## amorphous SiO2 with 4.1 OH per nm², reaction O-[C3H9Si]* + Hf(NEtMe)4 → O-Hf(NEtMe)3* + [C3H9Si]NEtMe (Hf(NEtMe)4 = tetrakis(ethylmethylamido)hafnium) at a full inhibitor layer of (dimethylamino)trimethylsilane (bound by SiMe3(NMe2) + H* → SiC3H9* + C2H7N; 2.8 per nm²), less one molecule per cell,, 1.45 nm² cell
optB88-vdW//r2SCAN+rVV10 results
remark: not checked against measurements; one patch of a glass that a learned potential made; the slab has a lower form
transition-state energy referenced to the reactants at infinite separation: 1.22 eV
Ea from the adsorbed state: 2.41 eV
reaction energy from the separated reactants to the adsorbed products: -0.31 eV